Computed values

At the rev-vdW-DF2//r2SCAN+rVV10 level, the reaction C3H8(g) → CH(CH3)2* + H* (dissociative adsorption; CH(CH3)2 goes to the Al atom and H to the N atom) at two bonded surface atoms (bare Al and bare N) on bare (11-20) face of AlN (periodic cell with a 1.07 nm² cross section) (remark: r2SCAN+rVV10 missed its lab check on barriers) shows an activation energy Ea measured from the adsorbed state of 1.44 eV, a relative energy of the TS (separated reactants = 0) of 0.94 eV, a reverse activation energy of 1.49 eV and an overall barrier height, max(Ej − Ei) over all states i and later states j of 1.44 eV.